DFT results

Task: estimate the r²SCAN+rVV10 shifted to the HSE06 gap result for C$_{8}$H$_{6}$Cl$_{3}$NO [Pc, #7].
Answer: long-wavelength refractive index 1.82, high-frequency dielectric constant 3.33, RI at 589 nm 1.87, double refraction at long wavelengths 0.350, birefringence Δn at 589 nm 0.403 and Abbe number V$_{d}$ 22

Task: estimate the r²SCAN shifted to the HSE06 gap result for F$_{6}$K$_{2}$ScTl [R-3, #148].
Answer: long-wavelength refractive index 1.54, high-frequency dielectric constant 2.38, RI at 589 nm 1.56, double refraction at long wavelengths 0.002, birefringence Δn at 589 nm 0.003 and Abbe number V$_{d}$ 44